optB88-vdW//rev-vdW-DF2 run on the reaction Ni(PF3)4(g) + 2 SiH2I2(g) → NiSi2(s) + 4 PF3(g) + 4 HI(g) (remark: this method missed its lab check, putting depositions too far uphill) finished: reaction free energy ΔG(T = 200 °C, p_i = 1 bar for each gas) = -0.29 eV
RPBE//rev-vdW-DF2 run on net reaction Mo(PF3)6(g) + Si2H6(g) = MoSi2(s) + 6PF3(g) + 3H2(g) (remark: this method missed its lab check, putting depositions too far uphill) finished: reaction free energy ΔG(T = 200 °C, p_i = 1 bar for each gas) = -5.07 eV, reaction free energy ΔG(T = 300 °C, p_i = 1 bar for each gas) = -6.08 eV, reaction free energy ΔG(T = 400 °C, p_i = 1 bar for each gas) = -7.08 eV